DFT results

crystal & system & functional & remark & result \\
\hline
freestanding Ga$_{2}$O$_{3}$ membrane with (010) faces and 10 cation layers, taken from the β polymorph (C2/m) & indexed in a 12.2 × 3.0 × 5.8 Å basis, double-sided replacement of oxygen with NH, 3 per side per 69 Å² cell & r2SCAN+rVV10 & not checked against measurements & average bond length of surface NH bridging 3 metal atoms 2.03 Å; mean Bader charge of surface μ_3-NH -1.01 e; average bond length of surface NH$_{2}$ bridging 2 metal atoms 2.02 Å; mean Bader charge of surface μ_2-NH$_{2}$ -0.45 e; average bond length of 2-fold coordinated surface O 1.83 Å; average net atomic charge (Bader) of surface oxygen with 2 cation neighbors -1.27 e \\
free-standing wz-GaN(11-20) (bulk space group P6_3mc, thickness of 10 cation layers) & after adsorption of 4 H$_{2}$O per 29 Å² on each of the two surfaces & r2SCAN+rVV10 & not checked against measurements & mean bond length of NH bound to 3 cations (inside the film) 1.95 Å; mean Bader charge of NH bound to 3 cations (inside the film) -1.06 e \\
freestanding ZrO$_{2}$ membrane with (110) faces and 8 cation layers, derived from the polar oIII polymorph (Pca2_1) & polar axis along c, 1 O replaced by NH on each surface per 37 Å² cell & r2SCAN+rVV10 & not checked against measurements & average bond length of surface NH bridging 3 metal atoms 2.27 Å; mean Bader charge of surface μ_3-NH -1.20 e; average bond length of 2-fold coordinated surface O 2.02 Å; average net atomic charge (Bader) of surface oxygen with 2 cation neighbors -1.27 e; average bond length of 3-fold coordinated surface O 2.10 Å; average net atomic charge (Bader) of surface oxygen with 3 cation neighbors -1.33 e \\
a free-standing (01-12) film of 8 cation layers cut from α (corundum, R-3c) Al2O3 & indexed on a 4.8 × 4.8 × 13.0 Å cell, with 1 × (O replaced by NH) on each face per 24 Å² cell & r2SCAN+rVV10 & not checked against measurements & average bond length of surface NH bridging 3 metal atoms 1.93 Å; mean Bader charge of surface μ_3-NH -1.57 e; average bond length of 3-fold coordinated surface O 1.84 Å; average net atomic charge (Bader) of surface oxygen with 3 cation neighbors -1.66 e; average bond length of 4-fold coordinated surface O 1.92 Å; average net atomic charge (Bader) of surface oxygen with 4 cation neighbors -1.69 e \\